HSE06 gives Rh on C's site in C in Fd-3m a minimum Rh–C interatomic distance in charge state +1 of 1.81 Å, an off-center distance of the Rh dopant, charge state +1 of 0.02 Å, a minimum Rh–C interatomic distance in charge state 0 of 1.81 Å, an off-center distance of the Rh dopant, charge state 0 of 0.11 Å, a minimum Rh–C interatomic distance in charge state -1 of 1.81 Å and an off-center distance of the Rh dopant, charge state -1 of 0.25 Å.